Simulation summary

According to r2SCAN meta-GGA, trigonal Ag$_{3}$Pt$_{6}$Ru in P3m1 (at the lattice parameters of RuCo$_{6}$Ag$_{3}$) has a density of states within about 0.2 eV of the Fermi level of 0.846 states/eV per atom.
According to r2SCAN meta-GGA, orthorhombic PdTl$_{2}$F$_{3}$Cl in Amm2 has a mean electron mass of 1.11 electron masses.
At the HSE06 hybrid DFT level, Cd4MnS4Se in I-4 (spins alternating (110) planes) shows a net moment of 0.00 μB per atom.
At the SG4 level, monoclinic niobium diphosphide in C2/m ((010) plane strained biaxially by -2%) shows an energy relative to the unstrained cell of 17.46 meV/atom and a mean in-plane stress, positive in tension of -9.014 GPa.
According to SevenNet-l3i5 (machine-learned potential), cubic Zn$_{3}$CoLa in Pm$\bar{3}$m has a longitudinal speed of sound in a polycrystal of 4.248 km/s, a transverse speed of sound in a polycrystal of 2.118 km/s and an elastic Debye temperature of 263.9 K.
According to DFT-LDA, tetragonal carbon tetrabromide in I$\bar{4}$2m has a mean electron mass of 0.92 electron masses.
According to r2SCAN meta-GGA, monoclinic NiRu$_{4}$Ge$_{5}$ in C2/m has a volume of 13.5 Å³ per atom.
According to DFT (PBEsol), Lu3O4At in P4/mmm has a volume of 17.0 Å³ per atom.
At the HISS level, orthorhombic C$_{3}$H$_{5}$N$_{3}$O$_{8}$ in Cmc2$_{1}$ (at 4 GPa) shows a calculated band gap of 6.39 eV.
At the DFT-LDA level, trigonal GeSiC in P$\bar{3}$m1 ((0001) plane strained biaxially by -1.2%) shows a density of states within about 0.2 eV of the Fermi level of 0.173 states/eV per atom.
According to BEEF-vdW, SiSb4Se7 in P-3m1 has an elastic constant C33 of 11.97 GPa, an elastic constant C44 of 5.76 GPa and a Poisson's ratio (Hill average) of 0.215.
At the HSE06+BSE level, monoclinic monosilane in C2/c shows a binding energy of the lowest direct exciton of 1.749 eV, an energy of the lowest bright exciton of 6.228 eV, an onset of strong absorption (10 per μm) of 6.093 eV, a reflectance at 589 nm of 6.479 % and a refractive index at 589 nm of 1.683.